PET-OMat-S (machine-learned potential) gives MnCuPt8Pd6 (space group Cmmm) a speed of sound (shear waves, polycrystal) of 1.899 km/s and an elastic-constant Debye temperature TD of 257.8 K. r²SCAN predicts that the Pd_{Si} defect in A15 Mo3Si (12.5% Pd-doped) has a unit-cell parameter a of 4.896 Å, a mean dopant–neighbour distance over the 12 closest atoms of 2.768 Å and a relative variation of the volume per atom of 0.654 %. r²SCAN gives a (101)-oriented surface of Hf5TiRh4 (space group P4/mmm) (9.6 Å thick film) an E_vac − EF of 4.1 eV. PET-MAD-S 1.6 (machine-learned potential) gives SrIrRh2Ga4 (space group R-3m) a mean atomic volume of 18 A^3/atom. PET-OMat-S (machine-learned potential) predicts that Hf2MoRu (space group P4/mmm) has an incompressibility of 176 GPa. r²SCAN predicts that the Cu_{In} defect in TiAl3-type Pd3In (space group I4/mmm) (1 of 8 replaced) has a unit-cell parameter a of 4.075 Å, a unit cell dimension c of 7.594 Å, a mean dopant–neighbour distance over the 12 closest atoms of 2.771 Å and a relative variation of the volume per atom of -1.350 %. HSE06 gives Y substituting for La in La2Sn2O7 (space group Fd-3m) (1 in 8) a unit-cell parameter a of 10.66 Å, a mean dopant–neighbour distance over the 8 closest atoms of 2.470 Å and a relative variation of the volume per atom of -1.119 %. r²SCAN gives an ultrathin sheet of WReS4 (space group Pmmn) (3 monolayers) an E_vac − EF of 4.4 eV. SOGGA gives GdP5 (space group P2_1/m) a largest atomic spin magnetic moment of 6.801 μ_B. MACE-MPA-0 (machine-learned potential) gives RuCu3Ni5 (space group Imm2) an incompressibility of 171 GPa. PET-MAD-S 1.6 (machine-learned potential) gives a (11-20)-oriented surface of YZrB4 (space group P6/mmm) (4.8 Å thick film) a surface energy per unit area of 2.8 J/m². MACE-MPA-0 (machine-learned potential) predicts that Ta4AlSi (space group I422) has a formation energy per atom of -0.4 eV atom⁻¹. PBEsol predicts that W5Mo (space group P4/mmm) has a formation energy per atom of 0.0 eV atom⁻¹. PBEsol predicts that Li2CdSiTe4 (space group I-42m) has an arithmetic mean of the Voigt and Reuss shear moduli of 10.40 GPa, a Young's modulus (Voigt–Reuss–Hill average) of 27.94 GPa, an elastic constant C11 of 43.33 GPa, an elastic constant C12 of 29.41 GPa, an elastic constant C13 of 22.59 GPa and an elastic constant C33 of 35.14 GPa. HSE06 gives the Ga_{In} defect (8-fold site) in La3Zn8In3 (space group C2/m) (1 of 6 replaced) a substitution energy of 0.0 eV. r²SCAN+SOC gives a (001)-oriented surface of CaZnSn (space group Pnma) (15.9 Å thick film) (remark: doubtful) an E_vac − EF of 2.5 eV. HSE12s gives a (100)-oriented surface of VCr8 (space group I4/mmm) (8.5 Å thick film) an electronic DOS in a window of about ±0.2 eV centered on the Fermi energy of 0.588 states/eV per atom. HSE06 predicts that RuAgO3 (space group Pmmm) (remark: doubtful: the average over energy may be far from the value at the Fermi level itself, and can even change the other way) has an electronic DOS in a window of about ±0.4 eV centered on the Fermi energy of 0.218 states/eV per atom. r²SCAN gives a (010) thin film of Hf5TaC6 (~15 Å thick ({110} of the parent cubic lattice)) an electronic DOS in a window of about ±0.2 eV centered on the Fermi energy of 0.249 states/eV per atom. HSE06 predicts that the V_{O}^{0} defect (4-fold site) in antarcticite (CaH12O6Cl2) (42-atom host supercell, chemical potentials taken from the elemental phases) (remark: doubtful: it includes the strain energy of another functional's geometry) has an E_f of 3.5 eV. rMS-RPBEl gives the (010) surface of Ba2NiB2O6 (space group C2/m) (7.9 Å film) an IP of 4.7 eV. PET-MAD-S 1.6 (machine-learned potential) predicts that Nb3W (space group R-3m) has a minimum optical phonon frequency ω_min at the Γ point (imaginary modes negative) of 119.9 cm⁻¹. r²SCAN gives Zr4In2N (space group I41/amd) a formation energy per atom of -0.8 eV atom⁻¹. HSE06 predicts that the S_{O} defect in Ba2OsBiO6 (space group R-3) (1 of 18 replaced) (remark: not the ground state) has a calculated max. energy gap near EF of 1.960 eV, a calculated energy gap between occupied and unoccupied states of 1.960 eV and a largest atomic spin magnetic moment of 1.668 μ_B. r²SCAN predicts that Cu substituting for Cd in K2BaCd2Te4 (space group P-1) (1 in 6) has a substitution energy of 1.6 eV. LDA gives the Ca_{Cd} defect in CdSnP2 chalcopyrite (1 of 8 replaced) (remark: doubtful: it includes the strain energy of another functional's geometry) a substitution energy of -1.1 eV. r²SCAN+D3(BJ) predicts that an ultrathin sheet of HfSn3S5Se3 (space group Pm) (1L nanosheet) has an electron affinity of 5.7 eV. PBEsol gives the Mo_{Co} defect in Fe2CoGe (space group F-43m) (1 of 8 replaced) a unit-cell parameter a of 5.662 Å, a mean dopant–neighbour distance over the 8 closest atoms of 2.517 Å and a relative variation of the volume per atom of 1.610 %. HSE06 predicts that Cu5Si (space group P-62m) has an electronic DOS in a window of about ±0.2 eV centered on the Fermi energy of 0.256 states/eV per atom. HSE06 predicts that the Li_{Al} defect in Nb4AlC3 MAX phase (25% Li-doped) has an electronic DOS in a window of about ±0.4 eV centered on the Fermi energy of 0.246 states/eV per atom. PBEsol predicts that the V_{Ag}^{0} defect in PtAgF6 (space group P-31c) (48-atom host supercell, chemical potentials taken from the elemental phases) has an E_f of 2.1 eV. PBEsol gives a (001)-oriented surface of V (space group Pm-3n) (11.2 Å thick film) an E_vac − EF of 4.3 eV. Measurements on V (bcc, Im-3m) find a work function of 4.11 eV (photoelectric).